Relaxed structures from a DFT study of these cases:
- MoO2Cl2 adsorbed on a full inhibitor layer of ethanol (bound by EtOH → C2H5O* + ½ H2; 6.7 per nm²) on bare W(110)
- the reaction MoO2Cl2 → MoO2Cl* + Cl* at a full inhibitor layer of ethanol (bound by EtOH → C2H5O* + ½ H2; 6.7 per nm²) on bare W(110)
- the reaction [C2H5O]* + MoO2Cl2 → Cl* + [C2H5O]MoO2Cl* at a full inhibitor layer of ethanol (bound by EtOH → C2H5O* + ½ H2; 6.7 per nm²) on bare W(110)
- MoO2Cl2 adsorbed on a full inhibitor layer of ethanol (bound by EtOH → C2H5O* + ½ H2; 6.7 per nm²), less one molecule per cell, on bare W(110)
- the reaction MoO2Cl2 → MoOCl2* + O* at a full inhibitor layer of ethanol (bound by EtOH → C2H5O* + ½ H2; 6.7 per nm²), less one molecule per cell, on bare W(110)
- the reaction [C2H5O]* + MoO2Cl2 → Cl* + [C2H5O]MoO2Cl* at a full inhibitor layer of ethanol (bound by EtOH → C2H5O* + ½ H2; 6.7 per nm²), less one molecule per cell, on bare W(110)
- the reaction MoO2Cl2 → MoO2Cl2* (between the inhibitors) at a full inhibitor layer of ethanol (bound by EtOH → C2H5O* + ½ H2; 6.7 per nm²), less one molecule per cell, on bare W(110)

They can include metastable forms and reference structures, such as a clean host or a free molecule. Learned potentials proposed many of the starting structures, and made any amorphous part.

A slab (C20Cl2H50MoO12W84), relaxed in r2SCAN+rVV10 with the first 42 atoms held:
169
Lattice="12.9382 0 0 -5.9863 11.47 0 0 0 27.5" pbc="T T F"
W 3.862 0.273 6
W 11.586 0.819 6
W 6.373 1.365 6
W 1.159 1.912 6
W 8.883 2.458 6
W 3.669 3.004 6
W -1.545 3.55 6
W 6.179 4.096 6
W 0.965 4.643 6
W 8.69 5.189 6
W 3.476 5.735 6
W -1.738 6.281 6
W 5.986 6.827 6
W 0.772 7.374 6
W 8.497 7.92 6
W 3.283 8.466 6
W -1.931 9.012 6
W 5.793 9.558 6
W 0.579 10.104 6
W -4.635 10.651 6
W 3.09 11.197 6
W 0 0 8.235
W 7.724 0.546 8.235
W 2.51 1.092 8.235
W 10.235 1.639 8.235
W 5.021 2.185 8.235
W -0.193 2.731 8.235
W 7.531 3.277 8.235
W 2.317 3.823 8.235
W 10.042 4.37 8.235
W 4.828 4.916 8.235
W -0.386 5.462 8.235
W 7.338 6.008 8.235
W 2.124 6.554 8.235
W -3.09 7.101 8.235
W 4.635 7.647 8.235
W -0.579 8.193 8.235
W 7.145 8.739 8.235
W 1.931 9.285 8.235
W -3.283 9.832 8.235
W 4.441 10.378 8.235
W -0.772 10.924 8.235
W 8.837 2.477 10.407
W 3.867 0.285 10.474
W 11.597 0.81 10.495
W 6.365 1.383 10.486
W 1.142 1.894 10.503
W 3.664 3.026 10.489
W -1.537 3.553 10.473
W 6.196 4.118 10.458
W 0.963 4.637 10.482
W 8.704 5.215 10.461
W 3.502 5.76 10.475
W -1.718 6.304 10.471
W 5.997 6.851 10.473
W 0.777 7.393 10.462
W 8.494 7.902 10.454
W 3.285 8.49 10.478
W -1.939 8.996 10.463
W 5.777 9.549 10.523
W 0.572 10.105 10.51
W -4.651 10.628 10.46
W 3.065 11.19 10.468
W 10.118 1.626 12.49
W -3.245 9.866 12.545
W 2.502 1.028 12.602
W 7.502 3.382 12.627
W 10.158 4.384 12.581
W 4.89 4.982 12.588
W 2.218 6.551 12.55
W -0.855 10.871 12.617
W 7.682 0.602 12.747
W 5.101 2.258 12.661
W 2.364 3.736 12.681
W -0.257 5.449 12.65
W 7.419 6.068 12.674
W -3.003 7.061 12.683
W 7.142 8.714 12.662
W 1.89 9.302 12.698
W 4.336 10.377 12.734
W -0.159 2.759 12.844
W -0.559 8.188 12.798
W -5.954 11.454 12.785
W 4.693 7.7 12.897
O 10.866 2.969 13.907
O 3.191 5.175 14.018
O 5.815 0.772 14.069
O 3.056 2.297 14.185
O 7.521 4.651 14.328
O 0.018 1.33 14.383
O 0.087 4.409 14.416
O -1.811 7.477 14.414
O 0.785 8.735 14.445
O 7.075 9.87 14.379
Mo 11.044 0.951 14.666
O 4.693 7.576 14.807
O 4.444 10.559 14.92
H -3.976 10.263 15.043
Cl 8.573 1.401 15.065
H 0.732 6.782 15.142
H 2.313 7.562 15.106
H 4.861 3.635 15.236
H 9.26 3.943 15.209
H 9.048 5.698 15.24
C 1.258 7.717 15.35
H 8.379 8.612 15.295
H -2.479 9.217 15.304
C 8.529 4.742 15.356
C -4.843 9.662 15.357
C 5.618 1.075 15.476
H 1.618 2.899 15.521
C 3.378 5.179 15.458
H 5.524 5.224 15.507
H -1.147 5.66 15.473
H 2.494 10.397 15.521
H 4.589 1.391 15.561
C 2.547 2.334 15.559
C -0.69 4.68 15.617
H 6.538 7.242 15.637
C -1.957 8.296 15.575
H 1.436 0.55 15.71
H 6.263 1.924 15.704
H -1.482 3.942 15.7
C 4.708 4.562 15.79
H 3.357 6.215 15.776
H 3.507 8.986 15.757
H 2.527 4.667 15.889
C 5.601 7.775 15.87
H -0.96 8.603 15.868
H 5.827 8.836 15.868
C 3.473 10.064 15.865
H -0.658 10.505 16.044
H 3.282 2.873 16.145
H 3.131 0.334 16.201
C 2.278 1.012 16.199
H 0.957 11.136 16.409
C -0.102 11.378 16.378
H -3.657 7.306 16.52
C 7.935 4.611 16.74
C -2.627 7.591 16.735
H 7.387 3.671 16.835
C 1.131 8.069 16.827
C 7.694 10.008 16.784
H 7.028 10.872 16.826
H 4.789 4.342 16.857
C 0.128 4.65 16.888
H 0.922 5.395 16.901
Cl 11.401 1.753 16.973
H 7.267 5.438 16.984
H -2.082 6.692 17.028
H 1.292 9.13 16.996
H 0.539 3.659 17.076
H 1.99 1.211 17.235
C 5.075 7.388 17.244
H 0.166 7.795 17.251
H 7.21 9.169 17.281
C 3.735 10.482 17.292
H 5.56 0.166 17.39
H 5.011 6.316 17.405
H 1.892 7.523 17.391
H 4.097 7.828 17.433
H -4.351 10.249 17.362
H 9.51 0.065 17.46
H 8.75 4.594 17.469
H -2.64 8.268 17.593
H 4.772 10.303 17.576
H -0.546 4.861 17.723
H 5.755 7.789 17.999
H 3.099 9.888 17.953

A slab (C20Cl2H50MoO12W84), relaxed in r2SCAN+rVV10 with the first 42 atoms held:
169
Lattice="12.9382 0 0 -5.9863 11.47 0 0 0 27.5" pbc="T T F"
W 3.862 0.273 6
W 11.586 0.819 6
W 6.373 1.365 6
W 1.159 1.912 6
W 8.883 2.458 6
W 3.669 3.004 6
W -1.545 3.55 6
W 6.179 4.096 6
W 0.965 4.643 6
W 8.69 5.189 6
W 3.476 5.735 6
W -1.738 6.281 6
W 5.986 6.827 6
W 0.772 7.374 6
W 8.497 7.92 6
W 3.283 8.466 6
W -1.931 9.012 6
W 5.793 9.558 6
W 0.579 10.104 6
W -4.635 10.651 6
W 3.09 11.197 6
W 0 0 8.235
W 7.724 0.546 8.235
W 2.51 1.092 8.235
W 10.235 1.639 8.235
W 5.021 2.185 8.235
W -0.193 2.731 8.235
W 7.531 3.277 8.235
W 2.317 3.823 8.235
W 10.042 4.37 8.235
W 4.828 4.916 8.235
W -0.386 5.462 8.235
W 7.338 6.008 8.235
W 2.124 6.554 8.235
W -3.09 7.101 8.235
W 4.635 7.647 8.235
W -0.579 8.193 8.235
W 7.145 8.739 8.235
W 1.931 9.285 8.235
W -3.283 9.832 8.235
W 4.441 10.378 8.235
W -0.772 10.924 8.235
W 8.88 2.467 10.446
W 3.267 8.453 10.445
W 3.869 0.289 10.476
W 11.601 0.815 10.46
W 6.38 1.385 10.469
W 1.151 1.905 10.491
W 3.669 3.012 10.491
W -1.539 3.547 10.478
W 6.201 4.106 10.467
W 0.965 4.653 10.479
W 8.699 5.196 10.475
W 3.497 5.748 10.488
W -1.731 6.319 10.454
W 6 6.827 10.482
W 0.77 7.402 10.469
W 8.479 7.907 10.46
W -1.94 9.014 10.469
W 5.781 9.525 10.51
W 0.568 10.097 10.508
W -4.642 10.648 10.47
W 3.081 11.194 10.48
W 10.074 4.39 12.538
W -3.256 9.885 12.537
W 4.348 10.289 12.549
W 7.804 0.619 12.627
W 5.123 2.214 12.646
W 4.848 4.916 12.613
W -0.316 5.469 12.642
W 2.192 6.564 12.564
W -0.861 10.95 12.648
W -0.003 0.068 12.722
W 2.418 1.075 12.66
W 10.27 1.673 12.699
W -0.234 2.808 12.682
W 7.515 3.276 12.713
W 2.375 3.748 12.677
W 7.391 6.041 12.681
W -3.039 7.08 12.667
W 7.18 8.673 12.691
W 1.87 9.271 12.734
W -0.603 8.19 12.78
W 4.673 7.683 12.871
O 11.14 0.124 13.874
O 3.118 5.193 14.043
O 5.031 0.877 14.259
O 2.582 2.366 14.318
O 7.408 4.657 14.341
O 7.17 10.004 14.286
O -0.128 4.366 14.365
O -1.876 7.516 14.379
O 0.653 8.651 14.405
Cl 2.288 10.877 14.726
O 4.552 7.638 14.777
H 2.024 7.284 15.039
H 0.833 1.647 15.134
H -4.057 10.769 15.114
H 9.097 4.035 15.323
H -1.4 5.704 15.269
H 8.871 5.792 15.251
H -3.036 8.964 15.256
Mo 10.208 1.243 15.394
C 1.689 2.254 15.441
H 4.463 3.452 15.401
H -1.889 4.017 15.378
C -1.039 4.691 15.446
C 8.356 4.836 15.405
H 0.341 6.891 15.428
C 1.073 7.7 15.388
C -5.068 10.471 15.443
H 6.642 1.412 15.451
H 5.331 4.979 15.549
C 3.201 5.152 15.491
C -2.13 8.395 15.48
H -1.306 9.099 15.539
C 5.603 1.083 15.56
H 1.288 3.237 15.649
H 6.36 7.08 15.569
H 3.233 6.183 15.832
C 5.518 7.748 15.806
H 5.882 8.767 15.758
H -5.587 11.373 15.775
C 4.45 4.426 15.88
H 2.292 4.682 15.859
H 0.032 10.49 15.929
H 5.044 1.893 16.026
O 11.596 2.013 15.956
H 8.143 8.489 16.296
H 2.835 0.725 16.435
C -0.488 11.315 16.407
O 8.802 1.866 16.493
C 7.944 9.512 16.614
H -1.529 11.033 16.57
C 2.352 1.674 16.663
H 2.027 9.095 16.749
C -0.417 4.602 16.824
C 7.703 4.781 16.765
H -3.086 6.925 16.767
C -2.261 7.64 16.785
C 1.278 8.303 16.763
Cl 4.634 10.806 16.798
H 7.133 3.859 16.873
H 0.428 5.287 16.936
H 7.043 5.631 16.939
H 4.511 4.293 16.963
H -1.343 7.104 17.019
H 3.098 2.349 17.084
H -0.106 3.591 17.073
C 4.963 7.494 17.192
H 0.35 8.7 17.175
H 7.029 9.538 17.2
H -4.175 9.838 17.261
H 5.964 0.021 17.38
H 1.587 1.495 17.424
H 4.727 6.449 17.381
H 1.629 7.515 17.436
H 4.075 8.103 17.358
H 8.482 4.792 17.531
H -1.177 4.894 17.554
H -2.448 8.348 17.595
C 8.431 1.544 17.825
H 8.342 0.454 17.912
H 5.71 7.8 17.929
H 7.441 1.982 18.001
H 10.413 1.607 18.65
H 9.548 3.152 18.731
C 9.441 2.07 18.822
H 9.12 1.839 19.84

A slab (C18ClH45O9W84), relaxed in r2SCAN+rVV10 with the first 42 atoms held:
157
Lattice="12.9382 0 0 -5.9863 11.47 0 0 0 27.5" pbc="T T F"
W 3.862 0.273 6
W 11.586 0.819 6
W 6.373 1.365 6
W 1.159 1.912 6
W 8.883 2.458 6
W 3.669 3.004 6
W -1.545 3.55 6
W 6.179 4.096 6
W 0.965 4.643 6
W 8.69 5.189 6
W 3.476 5.735 6
W -1.738 6.281 6
W 5.986 6.827 6
W 0.772 7.374 6
W 8.497 7.92 6
W 3.283 8.466 6
W -1.931 9.012 6
W 5.793 9.558 6
W 0.579 10.104 6
W -4.635 10.651 6
W 3.09 11.197 6
W 0 0 8.235
W 7.724 0.546 8.235
W 2.51 1.092 8.235
W 10.235 1.639 8.235
W 5.021 2.185 8.235
W -0.193 2.731 8.235
W 7.531 3.277 8.235
W 2.317 3.823 8.235
W 10.042 4.37 8.235
W 4.828 4.916 8.235
W -0.386 5.462 8.235
W 7.338 6.008 8.235
W 2.124 6.554 8.235
W -3.09 7.101 8.235
W 4.635 7.647 8.235
W -0.579 8.193 8.235
W 7.145 8.739 8.235
W 1.931 9.285 8.235
W -3.283 9.832 8.235
W 4.441 10.378 8.235
W -0.772 10.924 8.235
W 8.883 2.455 10.438
W 3.87 0.282 10.476
W 11.59 0.817 10.457
W 6.375 1.382 10.471
W 1.149 1.905 10.48
W 3.665 3.015 10.489
W -1.536 3.553 10.462
W 6.199 4.107 10.468
W 0.962 4.648 10.485
W 8.693 5.198 10.474
W 3.495 5.755 10.489
W -1.726 6.316 10.467
W 6.005 6.833 10.487
W 0.77 7.399 10.472
W 8.485 7.902 10.473
W 3.283 8.468 10.467
W -1.936 9.014 10.478
W 5.792 9.524 10.49
W 0.565 10.086 10.512
W -4.645 10.639 10.467
W 3.076 11.18 10.469
W 10.052 4.38 12.53
W 7.798 0.593 12.583
W 2.427 1.049 12.638
W 10.251 1.705 12.592
W 4.841 4.95 12.602
W -0.322 5.427 12.644
W 2.172 6.559 12.57
W -3.257 9.88 12.556
W 4.373 10.393 12.557
W -0.005 0.046 12.678
W 5.108 2.212 12.651
W -0.265 2.706 12.679
W 7.514 3.279 12.703
W 2.36 3.748 12.668
W 7.378 6.049 12.711
W -3.054 7.071 12.682
W 7.149 8.712 12.702
W -0.833 10.973 12.672
W -0.595 8.187 12.79
W 1.862 9.256 12.755
W 4.654 7.694 12.877
O 3.13 5.19 14.037
O 5.157 0.909 14.31
O 2.661 2.34 14.277
O -0.157 4.146 14.343
O 6.856 10.104 14.323
O 7.406 4.557 14.368
O -1.868 7.508 14.388
O 0.64 8.696 14.442
Cl 2.921 10.675 14.619
O 4.433 7.747 14.783
H 7.048 1.35 15.044
H 10.915 3.645 15.053
H 1.982 7.312 15.103
H -4.33 10.845 15.055
H 9.196 5.171 15.18
H -3.025 8.988 15.233
H 0.989 1.696 15.266
C 6.033 1.133 15.42
C -1.16 4.249 15.369
H -1.474 5.296 15.419
H 0.285 6.902 15.409
C 1.016 7.718 15.418
C -5.312 10.54 15.446
C 1.963 2.136 15.509
C 8.33 4.553 15.46
C 3.144 5.188 15.481
C -2.151 8.375 15.49
H 4.244 3.356 15.57
H 8.678 3.523 15.604
H 5.235 4.813 15.647
H 6.272 7.754 15.647
H -1.31 9.056 15.621
H 2.163 4.839 15.808
H 3.268 6.221 15.79
H 0.332 10.525 15.765
H -5.804 11.439 15.832
H 5.695 2.038 15.934
C 5.258 8.109 15.862
H 5.295 9.202 15.885
H 3.12 0.374 15.955
H 1.767 3.105 15.961
C 4.295 4.362 15.976
H 8.087 8.563 16.201
C 0.067 11.411 16.339
C 2.747 1.263 16.464
H 7.305 6.085 16.584
H -3.253 6.901 16.614
C 7.817 9.55 16.576
H -0.445 2.72 16.73
C -0.687 3.783 16.727
C 7.7 5.077 16.731
C -2.396 7.563 16.741
C 1.15 8.292 16.813
H 1.895 9.088 16.841
H -0.901 11.251 16.816
H 3.602 1.79 16.886
H -1.521 6.955 16.983
H 6.807 0.081 17.118
H 0.186 4.348 17.065
H 4.291 4.313 17.068
H 6.888 4.431 17.066
C 4.784 7.591 17.206
H 0.205 8.689 17.185
H 6.939 9.458 17.211
H -4.298 9.912 17.197
H 2.099 0.955 17.29
H 4.853 6.507 17.281
H -1.491 3.948 17.45
H 3.758 7.898 17.408
H 8.451 5.114 17.524
H 1.466 7.493 17.489
H -2.595 8.222 17.589
H 5.418 8.012 17.99

A slab (C18Cl2H45MoO11W84), relaxed in r2SCAN+rVV10 with the first 42 atoms held:
161
Lattice="12.9382 0 0 -5.9863 11.47 0 0 0 27.5" pbc="T T F"
W 3.862 0.273 6
W 11.586 0.819 6
W 6.373 1.365 6
W 1.159 1.912 6
W 8.883 2.458 6
W 3.669 3.004 6
W -1.545 3.55 6
W 6.179 4.096 6
W 0.965 4.643 6
W 8.69 5.189 6
W 3.476 5.735 6
W -1.738 6.281 6
W 5.986 6.827 6
W 0.772 7.374 6
W 8.497 7.92 6
W 3.283 8.466 6
W -1.931 9.012 6
W 5.793 9.558 6
W 0.579 10.104 6
W -4.635 10.651 6
W 3.09 11.197 6
W 0 0 8.235
W 7.724 0.546 8.235
W 2.51 1.092 8.235
W 10.235 1.639 8.235
W 5.021 2.185 8.235
W -0.193 2.731 8.235
W 7.531 3.277 8.235
W 2.317 3.823 8.235
W 10.042 4.37 8.235
W 4.828 4.916 8.235
W -0.386 5.462 8.235
W 7.338 6.008 8.235
W 2.124 6.554 8.235
W -3.09 7.101 8.235
W 4.635 7.647 8.235
W -0.579 8.193 8.235
W 7.145 8.739 8.235
W 1.931 9.285 8.235
W -3.283 9.832 8.235
W 4.441 10.378 8.235
W -0.772 10.924 8.235
W 3.282 8.474 10.436
W 3.861 0.285 10.482
W 11.581 0.809 10.477
W 6.376 1.389 10.47
W 1.158 1.914 10.475
W 8.886 2.476 10.457
W 3.674 3.017 10.493
W -1.543 3.547 10.472
W 6.185 4.099 10.483
W 0.967 4.651 10.47
W 8.706 5.196 10.484
W 3.49 5.759 10.478
W -1.73 6.297 10.468
W 6 6.831 10.458
W 0.77 7.381 10.474
W 8.509 7.913 10.493
W -1.93 9.013 10.487
W 5.773 9.526 10.515
W 0.565 10.103 10.459
W -4.649 10.641 10.486
W 3.088 11.2 10.468
W 7.729 0.61 12.528
W 2.434 1.029 12.604
W -0.228 2.662 12.603
W 10.104 4.372 12.57
W 4.815 4.957 12.566
W 2.182 6.546 12.561
W 7.095 8.64 12.617
W 1.926 9.354 12.647
W 4.305 10.354 12.625
W -0.83 10.953 12.633
W 0.095 0.047 12.7
W 10.276 1.668 12.684
W 7.492 3.289 12.699
W 2.357 3.902 12.73
W -0.309 5.487 12.665
W 7.403 6.031 12.676
W -3.042 7.09 12.705
W -0.499 8.141 12.67
W -3.163 9.847 12.677
W 5.08 2.235 12.757
W 4.643 7.687 12.91
O 3.186 2.363 14.04
O 0.44 3.962 14.111
O 10.651 0.191 14.223
O 7.19 10.009 14.154
O 5.324 0.747 14.316
O 7.409 4.663 14.343
O -3.226 8.519 14.317
O 0.748 8.845 14.322
O 4.647 7.628 14.818
H 7.217 0.162 14.915
H 1.582 7.076 15.006
H 9.307 4.478 15.168
H -1.424 8.978 15.219
C 6.364 0.76 15.297
H 6.712 1.789 15.423
H -1.119 3.833 15.44
C 8.312 4.886 15.43
H 5.294 5.764 15.405
C 1.122 8.002 15.41
H 3.083 11.082 15.407
C 10.045 0.092 15.528
H 9.302 2.096 15.521
C 3.133 2.194 15.482
C -0.027 3.758 15.477
H 8.437 5.967 15.542
C -2.461 8.769 15.506
C 7.13 9.826 15.573
H 3.443 1.168 15.677
H 2.091 2.306 15.777
H 0.228 2.732 15.757
C 4.747 6.63 15.809
H 7.805 8.999 15.81
H 6.114 9.505 15.816
H 5.058 3.091 15.866
H 3.7 4.208 15.943
H 0.201 7.698 15.916
H 3.012 8.902 15.87
H -0.093 0.437 16.02
H 3.726 6.297 16.041
H -2.193 6.69 15.984
H -2.858 9.683 15.961
H 4.679 10.904 16.14
H -4.396 11.368 16.057
C 9.913 1.45 16.158
C 4.017 3.193 16.177
H 0.184 5.76 16.175
H 10.886 1.919 16.29
C -5.419 11.082 16.301
C 0.556 4.769 16.421
H 1.646 4.778 16.377
C 2.067 8.682 16.366
C -2.536 7.608 16.469
H -0.443 10.621 16.471
C 5.894 0.175 16.608
H 7.658 3.196 16.607
C 7.797 4.272 16.711
H -3.554 7.453 16.833
H 1.634 9.601 16.76
H 6.477 7.359 16.878
H 5.088 0.77 17.039
H 6.845 4.718 16.998
H 9.448 1.367 17.142
C 5.423 7.145 17.062
H 2.269 8.016 17.21
H 6.72 0.168 17.323
H 3.949 3.048 17.258
H -1.898 7.805 17.334
H 0.244 4.527 17.436
H 4.94 8.057 17.42
H -5.502 10.93 17.378
H 8.52 4.438 17.514
H 5.36 6.395 17.853
O -1.591 3.257 18.532
O 11.493 0.468 18.811
Cl 1.426 2.048 18.793
Mo -0.809 1.961 19.304
Cl -0.912 2.183 21.564

A slab (C18Cl2H45MoO11W84), relaxed in r2SCAN+rVV10 with the first 42 atoms held:
161
Lattice="12.9382 0 0 -5.9863 11.47 0 0 0 27.5" pbc="T T F"
W 3.862 0.273 6
W 11.586 0.819 6
W 6.373 1.365 6
W 1.159 1.912 6
W 8.883 2.458 6
W 3.669 3.004 6
W -1.545 3.55 6
W 6.179 4.096 6
W 0.965 4.643 6
W 8.69 5.189 6
W 3.476 5.735 6
W -1.738 6.281 6
W 5.986 6.827 6
W 0.772 7.374 6
W 8.497 7.92 6
W 3.283 8.466 6
W -1.931 9.012 6
W 5.793 9.558 6
W 0.579 10.104 6
W -4.635 10.651 6
W 3.09 11.197 6
W 0 0 8.235
W 7.724 0.546 8.235
W 2.51 1.092 8.235
W 10.235 1.639 8.235
W 5.021 2.185 8.235
W -0.193 2.731 8.235
W 7.531 3.277 8.235
W 2.317 3.823 8.235
W 10.042 4.37 8.235
W 4.828 4.916 8.235
W -0.386 5.462 8.235
W 7.338 6.008 8.235
W 2.124 6.554 8.235
W -3.09 7.101 8.235
W 4.635 7.647 8.235
W -0.579 8.193 8.235
W 7.145 8.739 8.235
W 1.931 9.285 8.235
W -3.283 9.832 8.235
W 4.441 10.378 8.235
W -0.772 10.924 8.235
W 3.868 0.277 10.499
W 11.579 0.806 10.475
W 6.356 1.364 10.472
W 1.161 1.91 10.465
W 8.887 2.466 10.463
W 3.667 3.015 10.492
W -1.53 3.563 10.463
W 6.183 4.091 10.478
W 0.959 4.644 10.462
W 8.711 5.205 10.488
W 3.494 5.76 10.465
W -1.729 6.292 10.474
W 5.998 6.832 10.464
W 0.766 7.372 10.483
W 8.507 7.918 10.479
W 3.28 8.471 10.461
W -1.935 9.012 10.489
W 5.772 9.521 10.503
W 0.568 10.091 10.477
W -4.647 10.647 10.458
W 3.076 11.179 10.477
W 0.038 0.069 12.624
W 7.769 0.512 12.592
W 2.419 1.019 12.609
W 10.273 1.701 12.609
W -0.269 2.694 12.643
W 7.473 3.222 12.629
W 2.395 3.853 12.618
W 10.012 4.43 12.625
W 4.886 4.935 12.584
W 2.147 6.478 12.555
W 7.093 8.685 12.594
W -0.389 5.434 12.7
W 7.372 6.062 12.652
W -3.071 7.177 12.714
W -0.541 8.139 12.677
W 1.905 9.268 12.683
W -3.227 9.874 12.657
W 4.349 10.297 12.688
W -0.778 10.939 12.689
W 5.103 2.194 12.786
W 4.597 7.608 12.891
O 9.523 0.364 14.049
O 3.063 2.413 14.043
O 6.221 10.162 14.026
O 8.332 4.503 14.073
O -0.001 3.996 14.276
O -3.457 8.566 14.319
O 5.153 0.787 14.351
O 0.821 8.619 14.365
O 4.582 7.629 14.811
H 1.125 6.662 14.983
H -1.744 3.469 15.245
H 6.997 0.903 15.27
C 1.359 7.689 15.328
H 2.445 7.804 15.339
H -1.678 8.565 15.359
C 6.519 9.955 15.448
C 9.625 0.372 15.497
C 5.931 0.923 15.538
C 2.779 2.348 15.463
H 9.013 3.175 15.469
C -0.714 3.74 15.501
C 8.646 4.203 15.46
H 5.068 5.76 15.495
C -2.74 8.764 15.543
H 7.021 8.987 15.516
H -4.609 11.112 15.455
H 1.705 2.17 15.554
H 10.681 0.496 15.743
H 2.672 4.481 15.729
H 9.475 4.856 15.744
H 6.312 6.986 15.688
H 3.583 9.694 15.686
H 3.308 1.475 15.847
C 5.229 6.813 15.764
H -2.829 9.819 15.819
H 2.01 10.478 15.779
H -0.06 0.549 15.941
H 9.094 1.255 15.856
H -1.048 5.815 15.891
H 5.727 1.912 15.96
H -0.255 2.866 15.972
H 6.584 3.908 15.956
H 5.568 9.886 15.972
H -0.278 10.328 16.041
C -5.551 11.048 16.005
H 4.261 3.786 16.081
C 3.058 10.575 16.063
C 3.185 3.618 16.164
H -3.229 6.824 16.326
C 7.473 4.372 16.385
C -0.66 4.935 16.413
C -0.402 11.3 16.519
H 7.264 5.422 16.58
C -3.291 7.87 16.629
H 0.363 5.135 16.732
C 0.805 7.91 16.718
H -0.279 7.811 16.753
H 8.604 8.107 16.846
H -1.434 11.391 16.864
H 1.082 8.893 17.098
H -5.35 10.842 17.059
H 2.921 3.546 17.222
H 3.653 6.882 17.234
C 4.721 7.095 17.161
H 3.143 10.592 17.151
H 7.71 3.886 17.334
H -1.269 4.751 17.3
H 1.228 7.163 17.394
H 4.881 8.139 17.44
H 0.255 11.352 17.39
H -2.717 7.995 17.551
O 10.323 2.537 17.813
H 5.241 6.463 17.885
O 5.231 11.382 18.361
Cl 0.549 2.258 18.685
Mo 11.304 1.553 18.802
Cl 10.765 1.834 20.997

A slab (C18H45O9W84), relaxed in r2SCAN+rVV10 with the first 42 atoms held:
156
Lattice="12.9382 0 0 -5.9863 11.47 0 0 0 25" pbc="T T F"
W 3.862 0.273 6
W 11.586 0.819 6
W 6.373 1.365 6
W 1.159 1.912 6
W 8.883 2.458 6
W 3.669 3.004 6
W -1.545 3.55 6
W 6.179 4.096 6
W 0.965 4.643 6
W 8.69 5.189 6
W 3.476 5.735 6
W -1.738 6.281 6
W 5.986 6.827 6
W 0.772 7.374 6
W 8.497 7.92 6
W 3.283 8.466 6
W -1.931 9.012 6
W 5.793 9.558 6
W 0.579 10.104 6
W -4.635 10.651 6
W 3.09 11.197 6
W 0 0 8.235
W 7.724 0.546 8.235
W 2.51 1.092 8.235
W 10.235 1.639 8.235
W 5.021 2.185 8.235
W -0.193 2.731 8.235
W 7.531 3.277 8.235
W 2.317 3.823 8.235
W 10.042 4.37 8.235
W 4.828 4.916 8.235
W -0.386 5.462 8.235
W 7.338 6.008 8.235
W 2.124 6.554 8.235
W -3.09 7.101 8.235
W 4.635 7.647 8.235
W -0.579 8.193 8.235
W 7.145 8.739 8.235
W 1.931 9.285 8.235
W -3.283 9.832 8.235
W 4.441 10.378 8.235
W -0.772 10.924 8.235
W 3.868 0.277 10.498
W 11.579 0.807 10.477
W 6.358 1.364 10.474
W 1.161 1.91 10.465
W 8.887 2.467 10.462
W 3.668 3.014 10.489
W -1.53 3.562 10.465
W 6.184 4.092 10.476
W 0.958 4.643 10.462
W 8.711 5.206 10.485
W 3.493 5.759 10.462
W -1.729 6.291 10.477
W 5.996 6.833 10.462
W 0.765 7.372 10.483
W 8.507 7.918 10.478
W 3.281 8.471 10.463
W -1.934 9.011 10.49
W 5.772 9.523 10.503
W 0.569 10.091 10.476
W -4.647 10.648 10.458
W 3.077 11.179 10.477
W 0.039 0.07 12.626
W 7.768 0.512 12.588
W 2.419 1.02 12.61
W 10.273 1.702 12.614
W 7.471 3.225 12.628
W 2.395 3.851 12.611
W 10.009 4.433 12.624
W 4.886 4.937 12.583
W 7.372 6.065 12.649
W 2.146 6.475 12.553
W 7.093 8.684 12.589
W -0.269 2.693 12.652
W -0.387 5.433 12.704
W -3.074 7.178 12.713
W -0.537 8.14 12.679
W 1.903 9.269 12.687
W -3.228 9.875 12.66
W 4.343 10.301 12.689
W -0.78 10.938 12.687
W 5.104 2.198 12.784
W 4.592 7.611 12.882
O 6.228 10.159 14.036
O 9.54 0.367 14.081
O 3.057 2.414 14.051
O 8.323 4.503 14.085
O -0.012 3.983 14.31
O -3.452 8.575 14.333
O 5.151 0.79 14.359
O 0.823 8.639 14.388
O 4.569 7.644 14.821
H 1.128 6.679 14.992
H 7.004 0.906 15.257
H -1.762 3.464 15.258
C 1.361 7.705 15.34
H 5.054 5.749 15.439
H 2.447 7.815 15.351
H -1.661 8.571 15.351
C 6.527 9.921 15.441
C 9.655 0.386 15.514
C 5.938 0.927 15.533
H 1.693 2.154 15.543
C 2.768 2.338 15.459
H 8.984 3.181 15.48
C -0.728 3.726 15.519
C 8.616 4.211 15.463
C -2.723 8.77 15.543
H 7.055 8.965 15.492
H -4.624 11.108 15.499
H 2.649 4.469 15.738
C 5.217 6.796 15.735
H 6.301 6.964 15.665
H 3.607 9.705 15.725
H 10.714 0.518 15.756
H 3.301 1.466 15.844
H 9.44 4.868 15.761
H -2.808 9.824 15.827
H 2.043 10.496 15.834
H 9.114 1.267 15.874
H 6.546 3.922 15.923
H -1.066 5.798 15.924
H -0.089 0.513 15.986
H 5.741 1.917 15.959
H -0.28 2.843 15.991
H 5.575 9.805 15.956
H -0.261 10.332 16.039
C -5.569 11.017 16.04
H 4.239 3.782 16.092
C 3.094 10.593 16.104
C 3.164 3.607 16.173
H -3.198 6.825 16.322
C 7.428 4.38 16.374
C -0.672 4.918 16.439
C -0.386 11.304 16.518
H 7.22 5.43 16.565
C -3.264 7.87 16.632
H 0.355 5.126 16.744
C 0.809 7.918 16.734
H -0.277 7.821 16.766
H 8.627 8.096 16.848
H -1.418 11.391 16.864
C 4.714 7.031 17.146
H 1.083 8.9 17.119
H -5.365 10.781 17.089
H 2.9 3.53 17.231
H 3.646 6.817 17.216
H 3.18 10.615 17.194
H 7.631 3.889 17.329
H -1.27 4.74 17.337
H 1.231 7.167 17.406
H 0.274 11.358 17.388
H 4.874 8.068 17.451
H -2.688 7.995 17.553
H 5.24 6.381 17.85
